Simulation summary

Crystal	Symmetry	Functional	Remark	ΔE_f [eV atom⁻¹]
Zr5Rh4Cu	P4/mmm	PET-OMAD-S (machine-learned potential)	-	-0.6
Zr2NbCN2	P-3m1, no. 164	r2SCAN+SOC	doubtful: it includes the strain energy of another functional's geometry	-1.4
Al3GaS2Se4	P1, no. 1	r²SCAN	-	-1.0
Zr4CuAs	P4/mcc, no. 124	N12	doubtful: it includes the strain energy of another functional's geometry	-0.5